compound; space group; theory; remark; mixing energy relative to TiS2 and NbS2 in the P-3m1 structure [meV per atom]
Nb1 S4 Ti1; P2/m, No. 10; HSE06+D3(BJ); doubtful: it includes the strain energy of another functional's geometry; 11.72
Nb1 S8 Ti3; P-3m1, No. 164; PET-MAD-S 1.6 (machine-learned potential); doubtful: it includes the strain energy of another functional's geometry; 0.782